DFT results

Compound; Space group; System; Method; Remark; Result
cubic Ag2Se; I4132; (110) surface plane; r²SCAN; perhaps lowered by a distortion; surface energy per unit area 0.34 J/m2
orthorhombic MgTiSb2O8; Cmm2; temperature: 300, grain: 20; Boltzmann equation in PET-MAD, on a structure that the potential relaxed and DFT didn't; -; κl,avg (grain size 20 nm, 300 K, MLIP-BTE) 5.94 W m-1 K-1
Se5S; P2/c; (001) surface; r²SCAN+rVV10; -; ionisation energy 5.37 eV
trigonal CsSnBi; P3m1; -; HSE06 with spin-orbit coupling; -; "HSE06 single-axis weight of the spin polarisation at the bottom of the conduction band 50 %; HSE06 spin splitting at the conduction band minimum 70 meV; bandgap calculated using HSE06 with SOC 0.15 eV; valence-band-edge spin splitting calculated with HSE06 273 meV; HSE06 k-linear spin-splitting coefficient at the CBM 1.78 eV Å; overall single-axis fraction of the CBM spin texture (HSE06) 50 %"
monoclinic Re8RuOs; Pm; -; r²SCAN; -; net magnetic moment μ 0.00 μB/atom
rhombohedral SrAl2Bi2; R-3m; -; HSE06+D3; without spin-orbit coupling; computed bandgap 0.00 eV
LiCu3Bi8Te2; R-3m; -; r²SCAN+rVV10; -; "density 8.76 g/cm^3; energy above the convex hull of competing phases 85 meV atom⁻¹; cohesive energy per atom 2.91 eV/atom; N(EF) 0.073 per eV per atom"
Lu2CoMnO6; P21/c; -; r²SCAN+U; -; "computed direct band gap 2.11 eV; computed Eg (with SOC) 1.88 eV"
orthorhombic BaNd2CuO5; Pnma; temperature: 300; HSE; -; "4-phonon scattering normalised by total scattering for heat-transporting modes at 300 K (phonon Boltzmann equation, HSE06 hybrid DFT) 14.5 %; Λ at κ_cum/κL = 0.5 (HSE06 phonon BTE, 300 K) 16.2 nm"
Ga4OSe5; P3m1; -; r²SCAN; -; average volume per atom 23.8 Å3/atom
cubic La3Au3Bi4; I-43d; temperature: 300; derived from AMSET without the carriers' screening of phonons (r²SCAN's bands fitted to HSE06's, with spin-orbit coupling), and from the phonons' Boltzmann equation (r²SCAN); -; maximum p-type thermoelectric figure of merit at 900 K (κL scaled from 300 K) 2.57
monoclinic Ir2Pt3P10; Pc; -; r²SCAN; -; E_form -0.80 eV/atom
orthorhombic CsNa2Ge2Cl7; Fmm2; -; r²SCAN; -; "G-modulus 8 GPa; elastic modulus (E) 21 GPa"
AuZn2; Pnma; -; r²SCAN; -; "density 11.72 g/cm^3; energy above the convex hull of competing phases -2 meV atom⁻¹; cohesive energy per atom 2.32 eV/atom; N(EF) 0.25 per eV per atom"
monoclinic Hg2MoO4; P2/c; -; r²SCAN; -; compression modulus 33 GPa
orthorhombic HfGe; Cmcm; -; G0W0@r²SCAN; -; "hot-electron lifetime at 2 eV (G0W0) 11.3 fs; mean free path for inelastic scattering of 2 eV electrons at the G0W0 level 7.1 nm; mean free path for inelastic scattering of 5 eV electrons at the G0W0 level 1.1 nm; τh at 2 eV (G₀W₀) 10.6 fs; inelastic mean free path (IMFP) of 2 eV holes from G₀W₀ 4.5 nm"